DFT results

BeI2 (space group Pna21) by a fit to the RPA's screening (on r²SCAN's bands) → inverse range of the screening 1.17 Å⁻¹
Co$_2$Zr$_2$GeTe (space group #160) by r2SCAN → bulk modulus 147 GPa